Q: What does r2SCAN give for an In atom (bonded to 6 O; 3.66 Å from the defect) at an O vacancy (charge 0; the missing O was bonded to 2 In and 2 Zn; nearest metals Zn at 1.7 Å, In at 1.8 Å, In at 2.1 Å, Zn at 2.9 Å and Zn at 3.5 Å) in amorphous In-Zn oxide (In:Zn = 1:2) (remark: such values missed their lab check, which had only other elements; a learned potential made the glass; it may ionize in a larger cell)?
A: The ¹¹⁵In nuclear quadrupole coupling constant (C_Q) is 273 MHz and the ηQ is 0.45.